compound & symmetry & theory & remark & result \\
\hline
AgRhSe2 & R3m & PBEsol & without LO-TO splitting & highest-frequency Γ mode without LO–TO splitting 230 cm⁻¹ \\
monoclinic ordered In$_{0.25}$Ga$_{0.25}$Al$_{0.5}$Sb$_{0.25}$As$_{0.75}$ & #8 & mBEEF & - & cell volume per atom 26 Å³ per atom \\